First-principles data

Formula	Case	Functional	Remark	Result
(Zn, W) co-doped layered hexagonal GaN with 25% Zn and 8.33% W on the cation sites, layers held flat	fully relaxed Ga32Zn12W4N48 supercell, one special quasi-random structure	r²SCAN+rVV10	-	Ga effective coordination number 3.5; average bond length of Ga 1.942 Å; W effective coordination number 4.0; average bond length of W 1.917 Å; Zn effective coordination number 3.6; average bond length of Zn 2.020 Å
(Li, Ti) co-doped layered hexagonal GaN with 4.17% Li and 8.33% Ti on the cation sites, layers held flat	fully relaxed Ga42Ti4Li2N48 supercell, one special quasi-random structure	r²SCAN+rVV10	-	Ga effective coordination number 3.7; average bond length of Ga 1.950 Å; Ti effective coordination number 4.1; average bond length of Ti 1.959 Å; Li effective coordination number 3.6; average bond length of Li 2.029 Å
layered hexagonal (held flat) GaN with Zn on 37.5% of the cation sites and Mo on 12.5% of the cation sites	stress-free, one quasi-random Ga24Zn18Mo6N48 cell	r²SCAN+rVV10	an electronic state is unsure	Ga effective coordination number 3.7; average bond length of Ga 1.951 Å; Zn effective coordination number 3.6; average bond length of Zn 2.007 Å; Mo effective coordination number 3.7; average bond length of Mo 1.907 Å
zinc blende GaN doped with 4.17% Fe on the cation sites	fully relaxed Ga46Fe2N48 supercell, one special quasi-random structure	r²SCAN+rVV10	-	Ga effective coordination number 4.0; average bond length of Ga 1.944 Å; Fe effective coordination number 4.0; average bond length of Fe 1.961 Å; N effective coordination number 4.0; average bond length of N 1.945 Å